Crystal & Symmetry & System & Functional & Calculated band-gap energy [eV] & lab value \\
\hline
ordered SnS$_{0.75}$Se$_{1.25}$ & Cm & Cm order with 46% unlike pairs & DFT (LDA) & 0.51 & - \\
TaVRe & Imma & on the lattice of HfVRe & DFT-PBEsol & 0.00 & - \\
Ta$_2$PbO$_6$ & R3 & - & DFT-PBEsol & 2.78 & - \\
TaNbCN & P3m1 & +2.4% biaxial strain in the (0001) plane & DFT-PBE & 0.00 & - \\
Sn$_2$Ag$_3$Li$_3$ & R3m & - & rSCAN & 0.00 & - \\
LaLuAl2O6 & R32 & - & RPBE & 5.02 & - \\
BaSrBi2Sb2 & Cm & - & DFT-PBE & 0.00 & - \\
Co$_{21}$Pt$_2$B$_6$ & Fm$\bar{3}$m & - & rSCAN & 0.00 & - \\
BC$_2$O & Pmm2 & - & DFT-PBE & 0.00 & - \\
C15 Ni$_2$La & - & - & DFT-r2SCAN & 0.00 & Ni2La (phase not stated): band gap = 0 eV (a metal, no gap) \\
Sn$_2$AgNi$_5$ & Amm2 & at 5 GPa & DFT-PBEsol & 0.00 & - \\
ScYSi$_2$O$_7$ & C2 & - & DFT-HSE06 & 6.76 & - \\
CoNi2Ge6 & I4/mmm & +1% biaxial strain in the (001) plane, other dimensions held & DFT-PBEsol & 0.00 & - \\
CuAu-ordered Ga$_{0.5}$In$_{0.5}$P & - & - & DFT-PBE & 0.99 & Ga0.5In0.5P (alloy, F-43m): band gap = 1.9 eV (298 K, direct, random alloy (disordered Ga/In)) \\
ordered SrTi$_{0.5}$Zr$_{0.5}$O$_3$ & P4/mmm & at 3 GPa & LAK & 2.50 & - \\
GeCSe$_4$ & Cc & - & PBEsol+D3(BJ) & 1.13 & - \\
NiPtCo$_2$Si$_4$ & Pm & on the lattice of Ir2PtNiSi4 & DFT-PBEsol & 0.00 & - \\
ordered SrZr$_{0.5}$Hf$_{0.5}$O$_3$ & Amm2 & at 2 GPa & DFT-r2SCAN & 4.12 & - \\
GaB$_2$P$_3$ & I$\bar{4}$m2 & - & PBE0@PBE & 1.87 & - \\
Si$_3$TiO$_8$ & P$\bar{4}$3m & - & DFT-PBE & 2.78 & - \\
CaCH2O3Cl & C2/m & +1% biaxial strain in the (001) plane & HSE06@PBE & 5.31 & - \\
ordered ZnS$_{0.5}$Se$_{0.5}$ & P3m1 & - & LDA (VWN) & 1.14 & - \\
B2 AuMn & Pm$\bar{3}$m & +3% biaxial strain in the (111) plane & DFT-PBE & 0.00 & unstrained AuMn (phase not stated): band gap = 0 eV (metallic, no gap) \\
GaAgS$_2$ & P$\bar{4}$m2 & - & DFT-r2SCAN & 1.12 & GaAgS2 (chalcopyrite, I-42d): band gap = 2.73 eV (300 K) \\